DFT results

Compound; System; Functional; Remark; E_vac(with adsorbate) − E_vac(without adsorbate) [eV]
dried a-SiO2 with strained, exposed Si atoms and 1.4 free OH groups per nm²; intact adsorbed BuSH, coverage 0.69 per nm²; r²SCAN on r²SCAN+rVV10 geometries; "one small patch, and a learned potential made the glass; the surface is metastable, as it has a lower form"; -0.76
bare α-Al2O3(0001); intact adsorbed Cl2, coverage 0.73 per nm²; r²SCAN on r²SCAN+rVV10 geometries; at best metastable, as a reacted form is lower; 0.02
pristine monoclinic HfO2(-111); intact adsorbed Ru(EtCp)2, coverage 0.76 per nm²; r²SCAN on r²SCAN+rVV10 geometries; -; -0.74
OH/H-terminated Si(100)-(2×1) (one of each per dimer, all OH on the same side of the dimer row); reacted MeSO3H (split into CH4O2S (with no bond to the surface) and O (on Si)), coverage 0.85 per nm²; r²SCAN on r²SCAN+rVV10 geometries; other products may be lower; 0.27